DFT results

HSE06 + SOC predicts that mobile electrons in Pt3Sb [I4/mmm, No. 139] has a Seebeck coefficient α for a doping density of 1e+20/cm³ at 900 K of -4 uV/K.
r2SCAN+U+rVV10 predicts that Tl2Hg2NiCl8 [C2/m] has a CBM effective mass of 20.00 m0.
r2SCAN+rVV10 gives Br3Cl2Cs6 [C2/m, No. 12] a formation energy from the elements of -1.92 eV per atom.
HSE06 hybrid DFT predicts that a N vacancy (V_N) in N3ScY2 [P-3m1, No. 164] (Wyckoff position 2d (1/3, 2/3, 0.85)) has a (+3/+2) triple donor level above the valence band of 0.24 eV and a (+3/+2) triple donor level below the conduction band of 0.76 eV.
r2SCAN + SOC gives GaSe3V [P2_1/m, No. 11] a MAE/V of 0.021 MJ/m³ and a magneto-crystalline anisotropy energy E_MCA of 0.015 meV per magnetic atom.
HSE06 + SOC gives valence-band holes in Ag2CuS4Sb [I-42m, No. 121] a Seebeck coefficient α for a doping density of 1e+18/cm³ at 900 K of 68 uV/K, a Seebeck coefficient α for a doping density of 1e+19/cm³ at 900 K of 488 uV/K, a Seebeck coefficient α for a doping density of 1e+20/cm³ at 900 K of 318 uV/K and a Seebeck coefficient α for a doping density of 1e+21/cm³ at 900 K of 152 uV/K.
r2SCAN + SOC gives Al3CrSc2 [R-3m, No. 166] a MAE/V of 0.026 MJ/m³ and a magneto-crystalline anisotropy energy E_MCA of 0.017 meV per magnetic atom.
r2SCAN meta-GGA gives C2GeNb4Zn [P-6m2, No. 187] a colour parameter a* of 1.